Simulation summary

Crystal & Space group & Functional & Result & observed \\
\hline
ordered Ba0.5Sr0.5CuSF & P4mm & r²SCAN & unit-cell edge length a 4.012 Å; lattice parameter c 8.878 Å; mass per unit volume 5.277 g cm⁻³; mean nearest-neighbour distance 2.453 Å; d_min(Ba–first shell) 2.614 Å; longest Ba–neighbour distance in the first coordination sphere 2.614 Å & - \\
CRh3Sc & Pm-3m & r²SCAN & unit-cell edge length a 4.074 Å; mass per unit volume 8.978 g cm⁻³; mean nearest-neighbour distance 2.206 Å & a = 4.017 Å (filled Cu3Au type, slightly carbon-deficient ScRh3C1-x, in equilibrium with Rh and C) \\